[LAK on r²SCAN geometries] anatase TiO2 (I41/amd) doped with Zr on 3.12% of the Ti sites (9.1×10²⁰ cm⁻³), periodically doped with neutral impurities, r2SCAN cell parameters from before doping, excluding SOC (remark: the same calculation in HSE06 missed its lab check): computed change in the band gap on doping (between the host-like band edges) = 0.031 eV
[TASK on r²SCAN geometries] zinc-blende SiC (3C, F-43m) with 6.25% V substitution on the Si sublattice (3.0×10²¹ dopants/cm³), periodically repeated neutral impurity with -42m point symmetry, at the pure host's r2SCAN lattice constants, SOC not included (remark: not checked against measurements; another form is close in energy, and other methods may prefer it; other states lie between the host-like edges): computed change in the band gap on doping (between the host-like band edges) = 0.231 eV
[LAK on r²SCAN geometries] CdTe (F-43m) with In on 1.56% of the Cd sites (2.3×10²⁰ cm⁻³), periodic array of neutral dopants, at the undoped r2SCAN+rVV10 lattice, no spin-orbit coupling (remark: the same calculation in HSE06 missed its lab check; its carriers are neither clearly free nor bound): computed change in the band gap on doping (between the host-like band edges) = -0.064 eV
[LAK on r²SCAN geometries] bulk InP (F-43m) in which Sc substitutes for 6.25% of the In (N_Sc = 1.2×10²¹ cm⁻³), without spin-orbit coupling, r2SCAN+rVV10 cell size and shape kept as before doping, periodically spaced neutral dopants (remark: the same calculation in HSE06 missed its lab check): computed change in the band gap on doping (between the host-like band edges) = 0.267 eV
[LAK on r²SCAN geometries] P6_3mc GaN with a substitutional Cl_N concentration of 6.1×10²⁰ cm⁻³ (1.39% of N sites), periodically doped with neutral impurities, r2SCAN cell parameters from before doping, excluding SOC (remark: the same calculation in HSE06 missed its lab check): computed change in the band gap on doping (between the host-like band edges) = -0.033 eV
[r2SCAN meta-GGA] β-Ga2O3 (C2/m) containing As_Ga defects at 6.3×10²⁰ cm⁻³ (1.67% of all Ga sites), ordered neutral dopants, site CN = 6 (O neighbors), undoped-host lattice (r2SCAN), site sym. m, w/o SOC (remark: not checked against measurements; another form is close in energy, and other methods may prefer it; other states lie between the host-like edges): computed change in the band gap on doping (between the host-like band edges) = 0.189 eV
[HSE06 on r²SCAN geometries] bulk GaSb (F-43m) in which Te substitutes for 6.25% of the Sb (N_Te = 1.1×10²¹ cm⁻³), without spin-orbit coupling, r2SCAN+rVV10 cell size and shape kept as before doping, periodically spaced neutral dopants (remark: this method missed its lab check): computed change in the band gap on doping (between the host-like band edges) = -0.046 eV
[LAK on r²SCAN geometries] Si3Ge (P-4m2) with N on 0.694% of the Si sites (2.5×10²⁰ cm⁻³), ordered alloy, periodic array of neutral dopants, site beside 4 Si, at the undoped r2SCAN lattice, site symmetry m, no spin-orbit coupling (remark: not checked against measurements; other states lie between the host-like edges): computed change in the band gap on doping (between the host-like band edges) = 0.011 eV
[TASK on r²SCAN geometries] bulk ZnSe (F-43m) in which Li substitutes for 6.25% of the Zn (N_Li = 1.4×10²¹ cm⁻³), periodically doped with neutral impurities, r2SCAN cell parameters from before doping, excluding SOC (remark: the same calculation in HSE06 missed its lab check): computed change in the band gap on doping (between the host-like band edges) = 0.150 eV
[LAK on r²SCAN+rVV10 geometries] Si-doped 2H-MoTe2 (P63/mmc) with 2.08% of Te sites substituted (5.4×10²⁰ cm⁻³), layered bulk, periodic dopants (q = 0), undoped r2SCAN+rVV10 cell, w/o SOC (remark: not checked against measurements): computed change in the band gap on doping (between the host-like band edges) = 0.021 eV
[LAK on r²SCAN geometries] heavily doped SiGe (F-43m) with 3.12% substitution of Si by Be ([Be] = 7.3×10²⁰ cm⁻³), ordered alloy, neutral dopants in a periodic supercell, undoped r2SCAN lattice parameters, without SOC (remark: the same calculation in HSE06 missed its lab check): computed change in the band gap on doping (between the host-like band edges) = -0.097 eV
[LAK on r²SCAN geometries] GaAlAs2 in the P-4m2 structure with 3.12% substitution of As by S (6.8×10²⁰ cm⁻³), ordered alloy, neutral dopants in a periodic supercell, undoped r2SCAN lattice parameters, without SOC (remark: the same calculation in HSE06 missed its lab check): computed change in the band gap on doping (between the host-like band edges) = -0.012 eV
[LAK on r²SCAN geometries] heavily doped GaAs (F-43m) with 3.12% substitution of As by Cl ([Cl] = 6.9×10²⁰ cm⁻³), periodically repeated neutral impurities of C_2v symmetry, r2SCAN lattice of the pure host, spin-orbit coupling not included (remark: not checked against measurements; other states lie between the host-like edges): computed change in the band gap on doping (between the host-like band edges) = 0.075 eV
[TASK on r²SCAN geometries] diamond (Fd-3m) with Si on 1.56% of the C sites (2.8×10²¹ cm⁻³), periodic array of neutral dopants, at the undoped r2SCAN lattice, no spin-orbit coupling (remark: the same calculation in HSE06 missed its lab check; other states lie between the host-like edges): computed change in the band gap on doping (between the host-like band edges) = -0.154 eV
[HSE06 on r²SCAN geometries] InAlP2 (P-4m2) with Cd on 6.25% of the In sites (6.8×10²⁰ cm⁻³), ordered alloy, periodic array of neutral dopants, at the undoped r2SCAN lattice, no spin-orbit coupling (remark: this method missed its lab check): computed change in the band gap on doping (between the host-like band edges) = -0.067 eV
[HSE06 on r²SCAN geometries] bulk BP (F-43m) in which S substitutes for 3.12% of the P (N_S = 1.3×10²¹ cm⁻³), periodically doped with neutral impurities, r2SCAN cell parameters from before doping, excluding SOC (remark: this method missed its lab check): computed change in the band gap on doping (between the host-like band edges) = -0.026 eV
[LAK on r²SCAN geometries] heavily doped SiGe (F-43m) with 1.56% substitution of Ge by O ([O] = 3.7×10²⁰ cm⁻³), ordered alloy, periodic array of neutral dopants, at the undoped r2SCAN lattice, site symmetry mm2, no spin-orbit coupling (remark: not checked against measurements; other states lie between the host-like edges): computed change in the band gap on doping (between the host-like band edges) = 0.000 eV
[LAK on r²SCAN geometries] InN (P63mc) with Te on 2.78% of the N sites (8.9×10²⁰ cm⁻³), periodic array of neutral dopants, at the undoped r2SCAN lattice, no spin-orbit coupling (remark: the same calculation in HSE06 missed its lab check): computed change in the band gap on doping (between the host-like band edges) = -0.016 eV
[LAK on r²SCAN geometries] anatase-phase TiO2 (space group I41/amd) with 6.25% of the Ti atoms replaced by Zr (1.8×10²¹ cm⁻³), periodically doped with neutral impurities, r2SCAN cell parameters from before doping, excluding SOC (remark: the same calculation in HSE06 missed its lab check): computed change in the band gap on doping (between the host-like band edges) = 0.056 eV
[TASK on r²SCAN geometries] heavily doped InSb (F-43m) with 6.25% substitution of Sb by Se ([Se] = 9.0×10²⁰ cm⁻³), without spin-orbit coupling, r2SCAN+rVV10 cell size and shape kept as before doping, periodically spaced neutral dopants (remark: the same calculation in HSE06 missed its lab check): computed change in the band gap on doping (between the host-like band edges) = -0.153 eV
[r2SCAN meta-GGA] β-Ga2O3 (C2/m) containing Ta_Ga defects at 9.5×10²⁰ cm⁻³ (2.5% of all Ga sites), ordered neutral dopants, site CN = 6 (O neighbors), undoped-host lattice (r2SCAN), site sym. m, w/o SOC (remark: the same calculation in HSE06 missed its lab check): computed change in the band gap on doping (between the host-like band edges) = 0.050 eV
[LAK on r²SCAN geometries] GaP (F-43m) with C on 6.25% of the P sites (1.5×10²¹ cm⁻³), periodic array of neutral dopants, at the undoped r2SCAN lattice, no spin-orbit coupling (remark: the same calculation in HSE06 missed its lab check): computed change in the band gap on doping (between the host-like band edges) = 0.004 eV
[HSE06 on r²SCAN geometries] SiGe (F-43m) with Zn on 3.12% of the Si sites (7.3×10²⁰ cm⁻³), ordered alloy, periodic array of neutral dopants, at the undoped r2SCAN lattice, no spin-orbit coupling (remark: this method missed its lab check): computed change in the band gap on doping (between the host-like band edges) = -0.233 eV
[LAK on r²SCAN geometries] P6_3mc GaN with a substitutional F_N concentration of 6.1×10²⁰ cm⁻³ (1.39% of N sites), supercell with periodic neutral dopants, lattice constants from r2SCAN for the undoped host, m site, no spin-orbit (remark: not checked against measurements; another form is close in energy, and other methods may prefer it; other states lie between the host-like edges): computed change in the band gap on doping (between the host-like band edges) = 0.199 eV
[TASK on r²SCAN geometries] heavily doped InP (F-43m) with 1.56% substitution of P by Sb ([Sb] = 3.1×10²⁰ cm⁻³), without spin-orbit coupling, r2SCAN+rVV10 cell size and shape kept as before doping, periodically spaced neutral dopants (remark: the same calculation in HSE06 missed its lab check): computed change in the band gap on doping (between the host-like band edges) = -0.032 eV
[LAK on r²SCAN geometries] P63mc 4H-SiC with 1.56% substitution of Si by Se (7.6×10²⁰ cm⁻³), dopants: neutral and periodic, site: quasi-cubic, neighbors: 4 C, lattice: undoped r2SCAN, site symmetry: 3m, SOC: off (remark: not checked against measurements; another form is close in energy, and other methods may prefer it; other states lie between the host-like edges): computed change in the band gap on doping (between the host-like band edges) = -0.118 eV
[TASK on r²SCAN geometries] rutile GeO2 (P42/mnm) with Sb on 4.17% of the Ge sites (1.5×10²¹ cm⁻³), periodic array of neutral dopants, at the undoped r2SCAN lattice, no spin-orbit coupling (remark: the same calculation in HSE06 missed its lab check): computed change in the band gap on doping (between the host-like band edges) = -0.090 eV